Computed values

- clean (100)-oriented TiN surface, surface Ti atom (bonded to 5 N, and to O and Mo of the adsorbate; 0.1 Å above the adsorbate-free surface's top heavy atom) beside the adsorbed product of the step MoO2Cl2 → MoO2Cl* + Cl*, coverage 0.86 per nm²: PBEsol ΔSCF on r2SCAN+rVV10 geometries (remark: its lab check passed, but had no case like this; the product may have lower forms) core-level Ti 2p3/2 binding-energy shift (relative to the substrate's own line) 0.04 eV